Computed values

| Compound | Case | Theory | Remark | Substrate workfunction (WF) before SAM deposition [eV] |
|---|---|---|---|---|
| pristine (111) facet of Al | ordered monolayer of the alkyne C10H18 (R-C≡CH → RCC* + ½ H2, R = octyl), molecules packed at 4.84 per nm², 1 to a cell | optB88-vdW on rev-vdW-DF2 geometries | not checked against measurements; noisy by about 0.05 eV | 4.26 |